DFT results

compound	case	functional	remark	result
V_O + H near the interface of a-La2O3 on a-HfO2	0.5 Å into the amorphous HfO2 from interface 1	hybrid DFT (HSE06)	one site in one model; the glass itself may hold the carrier; this method missed its lab check	transition level above valence band of amorphous La2O3 (+1/-1) 4.24 eV
V_O + H near the interface of a-La2O3 on a-SiO2	2.4 Å into the amorphous La2O3 from interface 1	DFT (r2SCAN)	one site in one model; the glass itself may hold the carrier; the same calculation in HSE06 missed its lab check	transition level above valence band of amorphous La2O3 (+1/0) 3.29 eV